DFT results

Q: What does r²SCAN, from the optical spectrum give for La3Pd4Zn7 in C2/m?
A: The free-carrier plasma energy is 3.56 eV.

Task: estimate the r2SCAN result for Cs2I2K2O in I4/mmm.
Answer: ρ_calc 3.60 g/cm³, E_hull (compound itself excluded from the hull) -9 meV atom⁻¹ and cohesion energy 2.74 eV atom⁻¹

Task: estimate the HSE06 result for BeS2Zn in I-42d.
Answer: net magnetization 0.0 μ_B/atom

Task: estimate the r²SCAN+rVV10 result for TiOF in P4/mmm.
Answer: volume per atom 11 Å³ per atom

Q: What does r²SCAN, for the best-conducting or the mean polarisation give for C2SbTi3 in P63/mmc (remark: above a zero of ε1 at 2.20 eV that is too damped to count)?
A: The lowest plasmon energy for the most conductive or the average polarisation is 19.68 eV.

Q: What does HSE06 give for GeIn2Se in I-42d (temperature: 300)?
A: The c-axis lattice thermal conductivity at room temperature from the Boltzmann transport equation with HSE06 is 5.61 W m⁻¹ K⁻¹.

Q: What does r²SCAN+rVV10 give for Ba2S8Sn3 in C2/m?
A: The E_f is -1.1 eV atom⁻¹.

Task: estimate the time-dependent r²SCAN result for Ga5Ir6Mn in Immm.
Answer: main EELS peak energy (TDDFT) 25.1 eV